First-principles data

Calculations on Pt on Y's site in rhombohedral YOF in R-3m with r2SCAN yield a Pt–O nearest-neighbour bond length for charge +3 of 1.83 Å, a Pt displacement from the ideal lattice site, charge state +3 of 0.27 Å, a Pt–O nearest-neighbour bond length for charge +2 of 1.90 Å, a Pt displacement from the ideal lattice site, charge state +2 of 0.28 Å, a Pt–O nearest-neighbour bond length for charge 0 of 1.92 Å and a Pt displacement from the ideal lattice site, charge state 0 of 1.08 Å.
With r2SCAN, we obtain for a Pt-for-Sn substitution (PtSn) in rutile tin dioxide in P42/mnm (remark: this charge state isn't settled) a Pt–O nearest-neighbour bond length for charge +1 of 1.97 Å, a Pt displacement from the ideal lattice site, charge state +1 of 0.00 Å, a Pt–O nearest-neighbour bond length for charge 0 of 2.02 Å and a Pt displacement from the ideal lattice site, charge state 0 of 0.00 Å.
Calculations on a Pt interstitial defect (Pt_i) in rhombohedral ZnInGaO4 (indium gallium zinc oxide) in R3m with HSE06 yield a Pt–O nearest-neighbour bond length for charge 0 of 1.97 Å.
With r2SCAN, we obtain for Pt on Si's site in ZrSiO4 in I41/amd (remark: this charge state isn't settled) a Pt–O nearest-neighbour bond length for charge +2 of 1.80 Å and a Pt displacement from the ideal lattice site, charge state +2 of 0.31 Å.
With DD-RSH-CAM, we obtain for a Pt-for-Zr substitution (PtZr) in HfZrO4 (HZO) in P-1 (atomically ordered alloy) a Pt–O nearest-neighbour bond length for charge -2 of 1.96 Å, a Pt displacement from the ideal lattice site, charge state -2 of 0.85 Å, a Pt–O nearest-neighbour bond length for charge -4 of 1.92 Å and a Pt displacement from the ideal lattice site, charge state -4 of 1.41 Å.